HSE06 run on β-Si3N4 [P63/m], Re on Si's site, net spin 0 μB at charge -3 and 1 μB at charge -4 (remark: one charge is never the lowest (negative U); an unsure charge correction; such energies were too low in their lab check) finished: vertical optical ionization energy, electron to the conduction band, initial charge state -4 = 1.50 eV, vertical PL energy, valence band hole captured by the defect at q = -4 = 4.27 eV